{"compound": "BST50 (BaSrTi2O6)", "space_group": "Fm-3m", "method": "r²SCAN", "mean atomic volume [Å3/atom]": 12.4}
{"compound": "Na2BaCdSb2", "space_group": "Pmc21", "method": "r²SCAN", "mean atomic volume [Å3/atom]": 31.4}
{"compound": "HfGeSn4N8", "space_group": "Pm", "method": "PBEsol", "mean atomic volume [Å3/atom]": 15.8}
{"compound": "Hf2ZrAl", "space_group": "Pmm2", "method": "PET-OMat-S (machine-learned potential)", "mean atomic volume [Å3/atom]": 21.1}